| crystal | method | result |
|---|---|---|
| Fm-3m Al(100) on P4/mmm NbIr(101), fit 3 | r²SCAN+rVV10 | work of separation 3.88 J/m²; shortest distance across 2.46 Å; contact potential 0.0472 eV |
| Sr2TiO4(001) covered by Bi2OS2(001), lattice match 2 | r²SCAN+rVV10 with HSE06 band edges | valence offset (film less substrate) 1.17 eV; conduction offset (film less substrate) -1.43 eV |
| Pb2ZrTiO6(100) [perovskite (110)] with a ZnSiAs2(110) overlayer | r²SCAN+rVV10 | shortest distance across 1.65 Å |
| Ga2AsP(112) [zincblende (110)] with a Bi2TeO5(100) overlayer, lattice match 2 | r²SCAN+rVV10 | work of separation 0.472 J/m²; shortest distance across 1.98 Å; interface dipole -1.21 eV |